At the PBE+D3(BJ) level, a neutral H$_\text{i}$ center in MoVS$_2$Se$_2$ in P3m1 (simulation box of 24 atoms) shows a greatest distance moved by any host atom of 0.046 Å. At the r2SCAN meta-GGA level, a neutral C interstitial in LuThAl6 in P-6m2 (24-atom cell) shows a greatest distance moved by any host atom of 0.045 Å. At the GGA-PBE level, a neutral C$_\text{i}$ center in Si$_4$GeC$_3$ in P$\bar{4}$3m (simulation box of 32 atoms) shows a greatest distance moved by any host atom of 0.671 Å. According to GGA-PBE, a neutral O interstitial in PdNiSi2 in Pmc21 (32-atom cell) has a greatest distance moved by any host atom of 0.424 Å. According to GGA-PBE, a neutral As-on-Al antisite (4-fold site) in Al3N2As in Imm2 (30-atom cell) has a greatest distance moved by any host atom of 0.310 Å. At the GGA-PBEsol level, a neutral O$_\text{i}$ center in hexagonal tungsten disilicide in P6$_2$22 (simulation box of 27 atoms) shows a greatest distance moved by any host atom of 0.338 Å. At the GGA-PBEsol level, a neutral Ge$_\text{i}$ center in Si$_2$GeN$_4$ in P2$_1$/m (simulation box of 28 atoms) shows a greatest distance moved by any host atom of 0.189 Å. At the r2SCAN meta-GGA level, a neutral H$_\text{i}$ center in HfTi$_7$Si$_8$ in Pm (simulation box of 32 atoms) shows a greatest distance moved by any host atom of 0.060 Å. According to GGA-PBE, a neutral C$_\text{i}$ center in Si$_7$C in P$\bar{4}$3m (simulation box of 32 atoms) has a greatest distance moved by any host atom of 1.109 Å. According to GGA-PBEsol, a neutral H$_\text{i}$ center in platinum (Pt) (simulation box of 27 atoms) has a greatest distance moved by any host atom of 0.035 Å. According to GGA-PBEsol, a neutral Cu$_\text{i}$ center in LiYS$_2$ in R$\bar{3}$m (simulation box of 28 atoms) has a greatest distance moved by any host atom of 0.358 Å. At the r2SCAN meta-GGA level, a neutral N interstitial in Sc2In2GaN5 in Cm (30-atom cell) shows a greatest distance moved by any host atom of 0.570 Å. According to GGA-PBEsol, a neutral Si$_\text{i}$ center in CoNiSi$_4$ in P$\bar{1}$ (simulation box of 36 atoms) has a greatest distance moved by any host atom of 0.316 Å. At the GGA-PBEsol level, a neutral Si$_\text{i}$ center in SnSiGe$_2$ in P3m1 (simulation box of 36 atoms) shows a greatest distance moved by any host atom of 2.498 Å. At the GGA-PBE level, a neutral Cu interstitial in α-Sn in Fd-3m (32-atom cell) shows a greatest distance moved by any host atom of 0.039 Å. At the r2SCAN meta-GGA level, a neutral H$_\text{i}$ center in Mg$_2$CdZn$_2$O$_5$ in Cm (simulation box of 30 atoms) shows a greatest distance moved by any host atom of 0.417 Å. At the GGA-PBEsol level, a neutral Zr$_\text{i}$ center in Hf$_3$ZrO$_8$ in P$\bar{4}$m2 (simulation box of 48 atoms) shows a greatest distance moved by any host atom of 0.191 Å. According to GGA-PBEsol, a neutral O$_\text{i}$ center in β-molybdenum diboride in R$\bar{3}$m (simulation box of 24 atoms) has a greatest distance moved by any host atom of 0.344 Å. According to r2SCAN meta-GGA, a neutral Li interstitial in B4AlNSb4 in Cm (30-atom cell) has a greatest distance moved by any host atom of 0.853 Å. According to GGA-PBEsol, a neutral N interstitial in Mo2CrN3 in P-6m2 (24-atom cell) (remark: doubtful) has a greatest distance moved by any host atom of 0.345 Å. According to GGA-PBEsol, a neutral C$_\text{i}$ center in CaF2-type platinum dialuminide (simulation box of 24 atoms) has a greatest distance moved by any host atom of 0.991 Å. At the GGA-PBEsol level, a neutral Vac$_\text{As}$ center in Cd$_2$AsP$_3$ in C2 (simulation box of 24 atoms) shows a greatest distance moved by any host atom of 0.653 Å. At the GGA-PBEsol level, a neutral Ge interstitial in Ge3Si in P3m1 (36-atom cell) shows a greatest distance moved by any host atom of 2.462 Å. According to GGA-PBEsol, a neutral In$_\text{i}$ center in InGa$_2$N$_3$ in P3m1 (simulation box of 36 atoms) has a greatest distance moved by any host atom of 1.395 Å. According to GGA-PBEsol, a neutral Li interstitial in 2H-CuInO2 in P63/mmc (32-atom cell) has a greatest distance moved by any host atom of 0.347 Å. According to DFT-LDA, a neutral H$_\text{i}$ center in Ge$_5$SiN$_8$ in I$\bar{4}$ (simulation box of 28 atoms) has a greatest distance moved by any host atom of 0.116 Å. At the GGA-PBEsol level, a neutral O interstitial in Bi2O2Se in I4/mmm (25-atom cell) shows a greatest distance moved by any host atom of 0.621 Å. According to GGA-PBE, a neutral Cu interstitial in KO4I in I41/a (24-atom cell) has a greatest distance moved by any host atom of 1.288 Å. At the GGA-PBE level, a neutral Li interstitial in Si2SnGe in P-4m2 (32-atom cell) shows a greatest distance moved by any host atom of 0.046 Å. At the GGA-PBEsol level, a neutral H interstitial in Zr in Fm-3m (27-atom cell) shows a greatest distance moved by any host atom of 0.028 Å. At the GGA-PBEsol level, a neutral C$_\text{i}$ center in AlB2-type yttrium disilicide (simulation box of 24 atoms) shows a greatest distance moved by any host atom of 0.129 Å. At the r2SCAN meta-GGA level, a neutral Li$_\text{i}$ center in cubic tungsten(VI) oxide (simulation box of 32 atoms) shows a greatest distance moved by any host atom of 0.035 Å.